First-principles data

At the r²SCAN level, a neutral Ga vacancy (site 1 of 2) in ScZrGa2Ge2 in Amm2 (36-atom cell) shows a density of states within about 0.4 eV of the Fermi level of 0.404 states/eV per atom.